Computed values

Hf3Nb4C3N4 (Cm), +1% uniaxial strain along [010] by DFT-r2SCAN => volume 11.4 Å³ per atom
SnGe (P63/mmc) by GFN1-xTB (tight binding) (remark: doubtful: it relaxed to a cell whose proportions differ from the given one's by over 8%) => volume 21.5 Å³ per atom